Simulation summary

We ran r²SCAN on an O atom (bonded to 3 In and 1 Zn; 2.65 Å from the defect) at an O vacancy (charge 0; the missing O was bonded to 2 In and 2 Zn; nearest metals Zn at 1.7 Å, Zn at 1.8 Å, In at 2.4 Å, In at 2.7 Å and Zn at 2.7 Å) in a-In–Ga–Zn–O with cation ratio In:Ga:Zn = 5:1:3 (remark: not checked against measurements; a learned potential made the glass; with the core hole its sign may differ) and found that its initial-state oxygen 1s core-electron binding energy minus its mean value in the film without defects is 0.62 eV and its initial-state O 1s core-level shift (CLS) from the same atom's binding energy in the pristine structure is 0.15 eV.
When an O atom (bonded to 2 In and 2 Ga; 3.31 Å from the defect) at an O vacancy holding two H (charge 0; as two H on metals; the missing O was bonded to 1 In and 2 Ga; nearest metals Ga at 1.9 Å, Ga at 2.0 Å, In at 2.2 Å, In at 3.2 Å and Ga at 3.2 Å) in amorphous In-Ga-O with In:Ga = 1:1 is calculated with r²SCAN (remark: not checked against measurements; a learned potential made the glass; with the core hole its sign may differ), the initial-state oxygen 1s core-electron binding energy minus its mean value in the film without defects is 0.61 eV and the initial-state O 1s core-level shift (CLS) from the same atom's binding energy in the pristine structure is -0.06 eV.
We ran r²SCAN on an O atom (bonded to 2 In and 1 Ga; 2.79 Å from the defect) at interstitial H (charge -1; as H on metal; nearest metals Ga at 1.6 Å, Ga at 2.4 Å, In at 2.4 Å, Zn at 2.5 Å and Zn at 3.2 Å) in amorphous In-Ga-Zn oxide (In:Ga:Zn = 1:1:2) (remark: not checked against measurements; a learned potential made the glass; usually not the lowest form at this charge; without the cell's charged background, about 0.2 eV higher per unit of positive charge; with the core hole its sign may differ) and found that its initial-state oxygen 1s core-electron binding energy minus its mean value in the film without defects is -0.14 eV and its initial-state O 1s core-level shift (CLS) from the same atom's binding energy in the pristine structure is 0.12 eV.
We ran r²SCAN on an O atom (bonded to 2 In and 1 Zn; 2.55 Å from the defect) at an O vacancy holding one H (charge -1; as H on metal; the missing O was bonded to 2 In, 1 Ga and 1 Zn; nearest metals Zn at 1.7 Å, Ga at 1.7 Å, In at 2.0 Å, In at 2.3 Å and Zn at 3.2 Å) in amorphous InGaZnO4 quenched at 3 K/ps (remark: not checked against measurements; a learned potential made the glass; it may ionize in a larger cell; metals trap two of the electrons, and in HSE06 such forms are almost never as stable as charge +1; without the cell's charged background, about 0.2 eV higher per unit of positive charge; with the core hole its sign may differ) and found that its initial-state oxygen 1s core-electron binding energy minus its mean value in the film without defects is -0.52 eV and its initial-state O 1s core-level shift (CLS) from the same atom's binding energy in the pristine structure is -0.28 eV.